First-principles data

- interstitial H in a non-crystalline In-Ga-Sn mixed oxide (In:Ga:Sn = 4:1:1 by moles of metal), E_F = E_C, 18 sampled sites capable of trapping electrons: r2SCAN meta-GGA (remark: a learned potential made the glass; not checked against measurements) share of sites whose stable charge is +1 100 %
- H_i defect in amorphous In-Ge oxide, cation ratio In:Ge = 5:1, E_F = E_C, 18 sampled sites capable of trapping electrons: r2SCAN meta-GGA (remark: a learned potential made the glass; not checked against measurements) share of sites whose stable charge is +1 100 %
- an O vacancy holding one H in amorphous Ga-Zn oxide (Ga:Zn = 5:1), 24 sampled sites that can trap electrons, Fermi level at the conduction band minimum: HISS (remark: a learned potential made the glass; not checked against measurements) share of sites whose stable charge is +1 21 %
- O vacancy occupied by a single H atom in amorphous Al-Sn-Zn-O (Al:Sn:Zn = 1:2:4), E_F = E_C, 6 sampled sites capable of trapping electrons: HSE06 hybrid DFT (remark: a learned potential made the glass; not checked against measurements) share of sites whose stable charge is +1 83 %, share of sites whose stable charge is -1 17 %
- O vacancy occupied by a single H atom in amorphous In-Sn-Zn-O (In:Sn:Zn = 1:1:1), E_F = E_C, 12 sampled sites capable of trapping electrons: r2SCAN meta-GGA (remark: a learned potential made the glass; not checked against measurements) share of sites whose stable charge is +1 100 %